SCAN+rVV10 gives the Mo<sub>2</sub>CoNi(100) surface (I4/mmm) (5.5 Å film) (remark: doubtful: it includes the strain energy of another functional's geometry) a specific surface energy of 3.2 J m⁻².
GGA-PBEsol predicts that BaW<sub>4</sub>O<sub>12</sub> (Im-3m) has a N(E) within ~0.4 eV of E<sub>F</sub> of 0.161 states/eV per atom.
HSE predicts that F substituting for O (next to 2 W) in WTiO4 (Pmc21) (1 in 16) has a substitution energy of 0.5 eV.
r²SCAN predicts that O-site F (next to 2 Ca and 2 Hf) in orthorhombic perovskite calcium hafnate (1 in 24) has a lattice parameter a of 5.731 Å, a unit-cell parameter b of 8.011 Å, a cell length c of 5.564 Å, an average of the 4 shortest interatomic distances from the doping site of 2.345 Å and a volume change per atom of 0.645 %.